Computed values

* Ge5C7 (P3m1): r2SCAN+rVV10 electronic density of states near the Fermi level (within about 0.4 eV) 0.138 states/eV per atom
* Mo3ReS8 (Pmm2, orthorhombic), (010) biaxial strain, ε∥ = +2%, ε⊥ = 0: PBE+D3(BJ) electronic density of states near the Fermi level (within about 0.4 eV) 0.265 states/eV per atom, energy relative to the unstrained structure 9.198 meV per atom, mean in-plane stress (negative in compression) 4.119 GPa